Calculated properties

Within SevenNet-0 (machine-learned potential), BaMgCO3F2 [P6_3/m] is found to have a lowest zone-centre optic mode frequency (negative when imaginary) of 57.29 cm^-1.
Within r2SCAN, ordered RbCl0.2I0.8 [Immm] is found to have a lowest zone-centre optic mode frequency (negative when imaginary) of 15.93 cm^-1, an average high-frequency dielectric constant of 2.579 and a directionally averaged long-wavelength refractive index of 1.606.
Within r2SCAN, CuSn2 [Pnnm] is found to have a lowest zone-centre optic mode frequency (negative when imaginary) of 51.50 cm^-1.
Within rev-vdW-DF2, Heusler ZrRu2Sn (under biaxial strain of +1% in the (001) plane, other dimensions fixed) is found to have a lowest zone-centre optic mode frequency (negative when imaginary) of 173.7 cm^-1.
Within r2SCAN, TaPt [Cmcm] (+1.5% (010) biaxial strain) is found to have a lowest zone-centre optic mode frequency (negative when imaginary) of 77.47 cm^-1.
Ba2MgInZn2Ga4 [C222] was studied in PBEsol, where its lowest zone-centre optic mode frequency (negative when imaginary) equals 50.58 cm^-1.
Within r2SCAN, Hf3ZrCN3 [Pm-3m] (+1.6% biaxial strain in the (110) plane) is found to have a lowest zone-centre optic mode frequency (negative when imaginary) of 142.4 cm^-1.
Within HSE06+D3, ordered In0.5Al0.5Cl3 [C2] (-0.5% (001) biaxial strain) is found to have a lowest zone-centre optic mode frequency (negative when imaginary) of 84.26 cm^-1.
RbKLi2Se2 [P4mm] (+1.5% (110) biaxial strain) was studied in r2SCAN+D3(BJ), where its lowest zone-centre optic mode frequency (negative when imaginary) equals 75.71 cm^-1, its average high-frequency dielectric constant equals 3.739 and its directionally averaged long-wavelength refractive index equals 1.934.
Within PBEsol, YMn2Ga2C [P4/mmm] is found to have a lowest zone-centre optic mode frequency (negative when imaginary) of 139.0 cm^-1.
InGaAl3N5 [Imm2] was studied in r2SCAN, where its lowest zone-centre optic mode frequency (negative when imaginary) equals 109.8 cm^-1, its average high-frequency dielectric constant equals 5.012 and its directionally averaged long-wavelength refractive index equals 2.239.
Within PBEsol, ZnHgIn2F10 [P-1] is found to have a lowest zone-centre optic mode frequency (negative when imaginary) of 18.21 cm^-1, an average high-frequency dielectric constant of 2.663 and a directionally averaged long-wavelength refractive index of 1.632.
α-GeSe (-1.5% (001) biaxial strain) was studied in r2SCAN+rVV10 (remark: doubtful), where its lowest zone-centre optic mode frequency (negative when imaginary) equals 36.20 cm^-1.
Within PET-OMat-S (machine-learned potential), Pt2B [P6_3/mmc] (under biaxial strain of +2.25% in the (0001) plane, other dimensions fixed) is found to have a lowest zone-centre optic mode frequency (negative when imaginary) of 10.56 cm^-1.
HfTa2C2 [Immm] was studied in r2SCAN, where its lowest zone-centre optic mode frequency (negative when imaginary) equals 117.9 cm^-1.
CaZr2Ir2 [I4/mmm] (-3% (001) biaxial strain) was studied in PET-OMAD-S (machine-learned potential), where its lowest zone-centre optic mode frequency (negative when imaginary) equals 100.2 cm^-1.
MgY3C [Pm-3m] (+3% uniaxial deformation along [110], cell otherwise fixed) was studied in r2SCAN, where its lowest zone-centre optic mode frequency (negative when imaginary) equals 96.64 cm^-1.
Hf2V4CN5 [P3m1] was studied in PBEsol, where its lowest zone-centre optic mode frequency (negative when imaginary) equals 91.52 cm^-1.
V10InGa [C2/m] was studied in PBEsol, where its lowest zone-centre optic mode frequency (negative when imaginary) equals 77.16 cm^-1.
LaFClI [R3m] (under biaxial strain of +1.5% in the (0001) plane, other dimensions fixed) was studied in PET-MAD-S 1.6+D3(BJ) (machine-learned potential), where its lowest zone-centre optic mode frequency (negative when imaginary) equals 74.89 cm^-1.
Sr6SiGeO2 [Imm2] (0.5 GPa) was studied in PET-OMAD-S (machine-learned potential), where its lowest zone-centre optic mode frequency (negative when imaginary) equals 14.63 cm^-1.
Ta2CN [P3m1] was studied in PBEsol, where its lowest zone-centre optic mode frequency (negative when imaginary) equals 82.32 cm^-1.
Within r2SCAN, Co4Ti3Fe [Im-3m] is found to have a lowest zone-centre optic mode frequency (negative when imaginary) of 161.9 cm^-1.
Within r2SCAN, BeCd2ZnS4 [R3m] (-1.2% uniaxial deformation along [11-20]) is found to have a lowest zone-centre optic mode frequency (negative when imaginary) of 31.47 cm^-1, an average high-frequency dielectric constant of 5.398 and a directionally averaged long-wavelength refractive index of 2.323.